DFT results

Formula; Symmetry; Case; Functional; Density of states within about 0.4 eV of the Fermi energy [states/eV per atom]
Y6SiAs2Se3; C2/m, no. 12; neutral vacant arsenic site, calculated in a cell of 36 atoms; GGA-PBEsol; 0.317